Simulation summary

With r²SCAN+rVV10, we obtain for baddeleyite-type ScOF a magnetic moment per atom of 0.0 μB per atom. Calculations on DyPt2Si2 (space group I4/mmm, no. 139) with r²SCAN (remark: 4f moments left out) yield a magnetic moment per atom of 0.0 μB per atom. With r²SCAN+rVV10, we obtain for TlPO3 (space group P2_1, no. 4) a magnetic moment per atom of 0.0 μB per atom. Calculations on Ni2ZrTe4 (space group P-3m1) with r²SCAN+rVV10 yield a magnetic moment per atom of 0.0 μB per atom. With r²SCAN, we obtain for Os2BeSi2 (space group I4/mmm, no. 139) a magnetic moment per atom of 0.0 μB per atom. With r²SCAN, we obtain for NaYSi2N4 (space group I-4, no. 82) a magnetic moment per atom of 0.0 μB per atom. Calculations on La2Au (space group Pnma, no. 62) with GGA-PBE yield a magnetic moment per atom of 0.0 μB per atom. Calculations on Sr2Y2RhPd3 (space group Pmm2, no. 25) with r²SCAN yield a magnetic moment per atom of 0.0 μB per atom. Calculations on BaY2Au3Ge3 (space group P3m1, no. 156) with GGA-PBE yield a magnetic moment per atom of 0.0 μB per atom. With r²SCAN+rVV10, we obtain for Cu4Br3Cl (space group P-43m) a magnetic moment per atom of 0.0 μB per atom. Calculations on BaPtZn (space group Pnma, no. 62) with r²SCAN+rVV10 yield a magnetic moment per atom of 0.0 μB per atom. Calculations on LaIrZnAs2 (space group P4/nmm, no. 129) with r²SCAN yield a magnetic moment per atom of 0.0 μB per atom. Calculations on CsTa3SnSb4 (space group P6/mmm, no. 191) with r²SCAN+rVV10 yield a magnetic moment per atom of 0.0 μB per atom. With r²SCAN+rVV10, we obtain for SrPd3O4 (space group Pm-3n, no. 223) a magnetic moment per atom of 0.0 μB per atom. Calculations on Li4Be2CO2 (space group P-3m1) with r²SCAN yield a magnetic moment per atom of 0.0 μB per atom. With r²SCAN, we obtain for KGaGeTe4 (space group I-4, no. 82) a magnetic moment per atom of 0.0 μB per atom. Calculations on Sr2MnFeO6 (space group Fm-3m) with r²SCAN+U yield a magnetic moment per atom of 0.8 μB per atom. Calculations on LiCuMgCl4 (space group Imma, no. 74) with r²SCAN+rVV10 yield a magnetic moment per atom of 0.0 μB per atom. With r²SCAN+rVV10, we obtain for BeInF5 (space group C2/c, no. 15) a magnetic moment per atom of 0.0 μB per atom. Calculations on RbNaMg2H6 (space group P4/mmm, no. 123) with r²SCAN yield a magnetic moment per atom of 0.0 μB per atom. With r²SCAN+U, we obtain for Sr2NiMnO6 (space group P-3m1) a magnetic moment per atom of 0.0 μB per atom. Calculations on Th2N2Te (space group I4/mmm, no. 139) with HSE yield a magnetic moment per atom of 0.0 μB per atom. Calculations on AuInGa (space group F-43m, no. 216) with r²SCAN+rVV10 yield a magnetic moment per atom of 0.0 μB per atom. Calculations on K2SrBr3Cl (space group P-4, no. 81) with r²SCAN yield a magnetic moment per atom of 0.0 μB per atom.